First-principles data

r2SCAN predicts that the (001) monoclinic thallium vanadium oxide TlV3O8 surface (P21/m) has a surface energy of 0.14 J/m². r2SCAN gives hexagonal calcium yttrium copper silicide Ca3YCuSi7 (P-6m2) a bulk modulus of 76 GPa.